First-principles data

monoclinic Ti4O7 (C2/m); r2SCAN+U; NN Ti–O separation: 1.79 Å
orthorhombic CuMnHfS4 (Imma); r²SCAN; NN Cu–S separation: 2.29 Å; NN Mn–S separation: 2.43 Å; NN Hf–S separation: 2.51 Å
monoclinic VMoGe4 (C2/m); r²SCAN; Ge–Ge nearest-neighbor distance: 2.64 Å; NN V–Ge separation: 2.67 Å; NN Mo–Ge separation: 2.69 Å
La3Sc2Ge3 (P63/mcm); r²SCAN; NN La–Ge separation: 3.03 Å; NN Sc–Ge separation: 3.13 Å
SrCaAu2Ge2 (P-3m1); r²SCAN; NN Au–Ge separation: 2.55 Å; NN Ca–Au separation: 3.21 Å; NN Sr–Ge separation: 3.38 Å
La2Ge (P-62m); r²SCAN; NN La–Ge separation: 3.14 Å
tetragonal ZrCo2Ga5 (I4/mmm); r²SCAN; NN Co–Ga separation: 2.37 Å; NN Zr–Ga separation: 2.79 Å
monoclinic La2Mg3Pd2Al (Cm); r²SCAN; NN Pd–Al separation: 2.66 Å; NN Mg–Pd separation: 2.69 Å; NN La–Pd separation: 2.81 Å
rhombohedral Cs4SrSn3Te9 (R3); r2SCAN+rVV10; NN Sn–Te separation: 2.71 Å; NN Sr–Te separation: 3.33 Å; NN Cs–Te separation: 3.90 Å
hexagonal Y3Mg3Ir2Al (P-62m); r²SCAN; NN Mg–Al separation: 2.78 Å; NN Mg–Ir separation: 2.78 Å; NN Y–Ir separation: 3.01 Å
monoclinic CsTlPbS2 (C2/m); r2SCAN+rVV10; NN Pb–S separation: 2.63 Å; NN Tl–S separation: 2.70 Å; NN Cs–S separation: 3.48 Å
orthorhombic RbCoUS3 (Cmcm); r²SCAN; NN Co–S separation: 2.27 Å; NN U–S separation: 2.71 Å; NN Rb–S separation: 3.34 Å
rhombohedral MnIrS3 (R-3); r²SCAN; NN Ir–S separation: 2.36 Å; NN Mn–S separation: 2.43 Å
cubic RbAt (Fm-3m); r2SCAN+rVV10; NN Rb–At separation: 3.73 Å
tetragonal TiNb2Sb (P42/mmc); r²SCAN; Nb–Nb nearest-neighbor distance: 2.58 Å; Ti–Ti nearest-neighbor distance: 2.63 Å; NN Nb–Sb separation: 2.93 Å
tetragonal LaCuAsP (I4/mmm); r²SCAN; NN Cu–P separation: 2.40 Å; As–As nearest-neighbor distance: 2.78 Å; NN La–P separation: 3.05 Å